{"compound": "monoclinic ZrO2", "space_group": "P2_1/c", "system": "substitutional Ta impurity at the Zr site, charge 0, spin 1/2, about C1 symmetry, nucleus: Zr with 7 O at 2.05 to 2.28 Å, 3.44 Å from the atom with the most spin", "method": "r2SCAN on HSE06 geometries", "remark": "not checked against measurements", "⁹¹Zr nuclear quadrupole coupling constant (NQCC) [MHz]": -22.6}